DFT results

When a (101)-oriented surface of tetragonal Hf4FePt (space group P4/mcc) (8.3 Å film) is calculated with HSE06, the workfunction is 3.85 eV.
When a (11-20)-cut slab of Au2InSn (about 8 Å thick (on the ordered crystal's own axes), with Al for the outermost In) is calculated with r²SCAN, the density of states within about 0.2 eV of the Fermi energy is 0.285 states/eV per atom.